DFT results

r2SCAN+rVV10 gives Nd-doped, O-deficient tetragonal ZrO2 (P42/nmc) with Nd on 6.25% of cation sites and compensating vacancies on 1.56% of O sites (clamped to the polar phase's (001) plane at +2% biaxial strain, in its own lowest orientation, one quasi-random Zr30Nd2O63 cell) (remark: the tetragonal cell is distorted, and is tetragonal only on average) a mean q_B(Nd) of 2.23 e, a mean q_B(Zr) of 2.68 e and a mean q_B(O) of -1.35 e.